{"compound": "FeCrWO₆", "space_group": "P4₂nm, No. 102", "system": "temperature: 300", "method": "Boltzmann equation in the hybrid HSE06", "mode-averaged relative phonon linewidth ⟨Γ/ω⟩ (HSE06 + BTE, 300 K) [%]": 2.42, "coherence fraction κC/κL at 300 K (HSE06, BTE) [%]": 6.71}
{"compound": "Ni2GeO4", "space_group": "Fd-3m", "system": "temperature: 300", "method": "Boltzmann equation in the hybrid HSE06", "mode-averaged relative phonon linewidth ⟨Γ/ω⟩ (HSE06 + BTE, 300 K) [%]": 1.10, "coherence fraction κC/κL at 300 K (HSE06, BTE) [%]": 2.00}
{"compound": "Hg3SeS2", "space_group": "Cc", "method": "Boltzmann equation in the hybrid HSE06", "mode-averaged relative phonon linewidth ⟨Γ/ω⟩ (HSE06 + BTE, 300 K) [%]": 7.08}
{"compound": "NiTiWO₆", "space_group": "P4₂nm, No. 102", "system": "temperature: 300, grain: 50", "method": "Boltzmann equation in the hybrid HSE06", "mode-averaged relative phonon linewidth ⟨Γ/ω⟩ (HSE06 + BTE, 300 K) [%]": 2.80, "coherence fraction κC/κL at 300 K (HSE06, BTE) [%]": 11.09}
{"compound": "Bi₂NiO₆", "space_group": "P4₂/mnm, No. 136", "system": "temperature: 300", "method": "Boltzmann equation in the hybrid HSE06", "mode-averaged relative phonon linewidth ⟨Γ/ω⟩ (HSE06 + BTE, 300 K) [%]": 1.24, "coherence fraction κC/κL at 300 K (HSE06, BTE) [%]": 2.37}